First-principles data

At the r2SCAN+U+rVV10 level, the (010) surface of Cu(NO3)2 [Pbca] shows an ionization potential (IP) of 8.35 eV.